r2SCAN+rVV10 predicts that Ba4 Sb3 (I-43d) has a cell volume per atom of 40.7 A^3/atom.
an independent-particle absorption spectrum (r2SCAN, shifted to G0W0's gap) predicts that Ba2 Hf1 S4 (I4/mmm) (gap: G0W0, wavelength: 589, thickness: 500) has a calculated absorption onset relative to the band gap of 0.32 eV, a real part of the complex refractive index at 589 nm of 2.55 and a 589 nm birefringence of 0.071.
r2SCAN+rVV10 predicts that Ge2Te3 (C2/c) has a density of 5.04 g/cm3, a ΔE vs. competing phases of 43 meV atom⁻¹ and an atomization energy per atom of 3.14 eV per atom.
PBEsol predicts that Be8 Sb15 Si8 Sn1 (C2) has a magnetic moment of 0.00 μ_B/atom.
r2SCAN+U gives the Fe4 Ga1 O12 Y3 (110) surface (I-42d) a surface energy γ of 1.96 J/m^2.
r2SCAN gives the epsilon-Hf3N2 (01-15) surface (remark: on (01−15), with the saddle 0.15 eV below the gas) a r2SCAN E_act for surface dissociation of H2 (gas-phase initial state) of 0 eV.
r2SCAN, with faces that a learned potential relaxed and DFT didn't gives Ga2 Mg1 N4 Si1 (Pmn2_1) an E_f (5 nm NP, from slabs relaxed by MLIP, not DFT) of -0.794 eV per atom.
r2SCAN gives Al1 Ni3 O6 (P2_1/m) a heat of formation of -1.54 eV per atom.
r2SCAN+rVV10 predicts that Cs2 Te3 Th1 (C2/m) has a heat of formation of -1.47 eV per atom.
r2SCAN+rVV10 predicts that As15 B1 In16 (I-43m) has a bulk modulus of 60 GPa.
r2SCAN predicts that Be in an interstitial position in γ-Ni31Si12 has a M_tot(host cell + one Be atom) − M_tot(host cell) of 0.00 μ_B.
r2SCAN predicts that Ag5 Se3 (P-1) has a density of 7.46 g/cm3, a ΔE vs. competing phases of 46 meV atom⁻¹, an atomization energy per atom of 2.82 eV per atom and a DOS at the Fermi level of 0.32 per eV per atom.
r2SCAN+rVV10 gives KDyZnSe3 (Cmcm) a heat of formation of -1.63 eV per atom.
r2SCAN+rVV10 predicts that Ba3 Cr2 O8 (R-3m) (remark: the magnetic order is undecided) has a maximum atomic magnetic moment μ_max of 0.74 μ_B and a μ0M of 0.00 T.
r2SCAN predicts that Mn3 Sc2 Si1 (P6_3/mmc) has a maximum atomic magnetic moment μ_max of 3.20 μ_B, a μ0M of 0.34 T, a magnitude of the spin polarization at the Fermi level of 8 % and an E(lowest non-FM order) − E(FM) of -71 meV per magnetic atom.
r2SCAN+rVV10 gives N2 Sc3 Si1 (P6_3/mmc) a bulk modulus of 156 GPa.